First-principles data

According to GGA-PBE, SnWO₅ (Pm, No. 6) (shear strain of +5.4% between the [100] and [010] directions) has a shear stress of 2.803 GPa.
At the GGA-PBEsol level, Cu3Se2 (P-421m) (+6.75% shear strain between [001] and [110]) (remark: doubtful) shows a shear stress of 1.695 GPa.
According to GGA-PBE, Y₄Bi₃Sb (Pm-3m, No. 221) (shear strain of +4.5% between the [110] and [001] directions) has a shear stress of 0.788 GPa.
At the GGA-PBEsol level, AuCu₃Sn₄ (C2/m, No. 12) (shear strain of +3% between the [010] and [100] directions) (remark: doubtful) shows a shear stress of 1.253 GPa.
According to GGA-PBE, Ga₂NAs (P3m1, No. 156) (shear strain of +4.5% between the [11-20] and [1-100] directions) has a shear stress of 1.671 GPa.
According to PBE+D3, L12 AuCu₃ (Pm-3m, No. 221) (shear strain of +2.25% between the [110] and [001] directions) (remark: doubtful) has a shear stress of 1.704 GPa.
According to GGA-PBEsol, AgCuCr2O4 (C2/m) (+6.75% shear strain between [100] and [010]) (remark: doubtful) has a shear stress of 1.710 GPa.
According to GGA-PBE, HfTi₃O₈ (P-4m2, No. 115) (shear strain of +6.75% between the [110] and [001] directions) has a shear stress of 2.645 GPa.
At the rev-vdW-DF2 level, Ag5Cu2Al5 (P3m1) (+3% shear strain between [1-100] and [11-20]) shows a shear stress of 0.190 GPa.
According to GGA-PBEsol, In₅Ga₃ (Pmmm, No. 47) (shear strain of +2.25% between the [001] and [010] directions) has a shear stress of 0.037 GPa.
At the CHGNet 0.3.0 (machine-learned potential) level, ZrNbN₂ (P3m1, No. 156) (shear strain of +0.75% between the [1-100] and [0001] directions) shows a shear stress of 0.101 GPa.
At the SevenNet-0 (machine-learned potential) level, BaSrTi2O6 (I4mm) (+3% shear strain between [001] and [100]) shows a shear stress of 2.168 GPa.
According to Stillinger-Weber (force field), CdHg₅Te₆ (P31m, No. 157) (shear strain of +2.25% between the [1-100] and [0001] directions) has a shear stress of 0.310 GPa.